LAK on r²SCAN geometries gives an H atom (of a hydroxyl; nearest O at 0.971 and 2.51 Å; its O has Ga at 1.90 Å (which has 4 O), In at 2.30 Å (6 O)) at interstitial H (charge -1; as a hydroxyl; nearest metals Ga at 2.4 Å, In at 2.6 Å, In at 2.6 Å, Zn at 3.0 Å and Ga at 3.2 Å) in a-InGaZnO$_4$ (cooling rate 270 K/ps) (remark: such values missed their lab check, which had only other elements; a learned potential made the glass; it may ionize in a larger cell; metals trap two of the electrons, and in HSE06 such forms are almost never as stable as charge +1; includes a lasting rearrangement of the glass) a quadrupolar coupling C_Q(²H) of 0.283 MHz and an electric field gradient asymmetry parameter of 0.04.